First-principles data

When a neutral missing Te atom (site 1 of 3) in ordered CdSe0.5Te0.5 (Pm) (24-atom cell, chemical potentials of the pure elements) is calculated with DFT-PBEsol, the energy of formation is 2.45 eV.
When the neutral As self-interstitial in Cs2As3 (Fmmm) (Cs-rich limit, 30-atom supercell) is calculated with DFT (r2SCAN), the energy of formation is 1.95 eV.
When the neutral Ge self-interstitial in ordered Sn0.5Ge0.5 (R3m) (Sn-rich limit, 32-atom supercell) is calculated with PET-MAD-S 1.6 (machine-learned potential), the energy of formation is 2.90 eV.
We ran SevenNet-l3i5 (machine-learned potential) on a neutral missing Ba atom in Ba2PbB6O12 (R-3) (42-atom cell, chemical potentials of the pure elements) and found that its energy of formation is 7.86 eV.
When a neutral missing Ag atom (site 3 of 3) in Ag3CuIn8 (P422) (24-atom cell, chemical potentials of the pure elements) is calculated with DFT (r2SCAN), the energy of formation is 0.42 eV.
We ran AM05 on a neutral missing Cu atom (site 2 of 3) in Cu4Te2S (P21/m) (28-atom cell, chemical potentials of the pure elements) (remark: doubtful: it includes the strain energy of another functional's geometry) and found that its energy of formation is 0.58 eV.
We ran optB88-vdW on a neutral W-on-Se antisite defect (next to 2 Ta and 1 W) in TaWSe4 (Pmma) (24-atom cell, chemical potentials of the pure elements) (remark: doubtful: it includes the strain energy of another functional's geometry) and found that its energy of formation is 4.23 eV.
We ran TM on a neutral interstitial Ar atom in Hf12TiAl3 (P4/mmm) (32-atom cell, chemical potentials of the pure elements) (remark: doubtful: it includes the strain energy of another functional's geometry) and found that its energy of formation is 6.32 eV.